crystal	symmetry	theory	result
Li4Ni3Fe4O11	Cm	r²SCAN+U	density 4.99 g/cc; energy relative to competing phases 23 meV per atom
Rb3Mn2AuF12	Pmm2	r²SCAN+U	volume 17.2 Å³ per atom